Simulation summary

compound & symmetry & case & theory & ΔE vs. the undeformed cell [meV per atom] & mean in-plane stress (negative in compression) [GPa] \\
\hline
tetragonal Ti$_{4}$Fe & I4/m & (001) in-plane biaxial strain of +1.6%, no out-of-plane cell relaxation & MACE-MPA-0 (machine-learned potential) & 7.129 & 4.507 \\